1. gas-phase dissociative electron attachment e⁻ + Hf(OMe)4(SMe2) → Hf(OMe)3(SMe2)⁻ (as loosely held pieces) + OCH3: PBE0-D3(BJ)//ωB97X-D3(BJ) (remark: not checked against measurements) 0 K thermochemical threshold energy 4.69 eV